First-principles data

At the MACE-MPA-0 (machine-learned potential) level, AuBe5-type UNi$_5$ shows a lowest optical phonon at the zone centre (negative if imaginary) of 57.33 cm⁻¹.
According to DFT (PBEsol), AuIn$_2$ (Pnma, #62) ((010) plane strained biaxially by -1%) has a density of states within about 0.4 eV of the Fermi level of 0.385 states/eV per atom and a mean in-plane stress, positive in tension of -0.926 GPa.
At the DFT (r2SCAN) level, MnLuLi2Se4 (P2/m, monoclinic) shows a volume of 20.6 Å³ per atom.
At the MACE-MPA-0 (machine-learned potential) level, Cu$_2$MnSiSe$_4$ (I$\bar{4}$2m, #121) shows a bulk modulus of 59 GPa.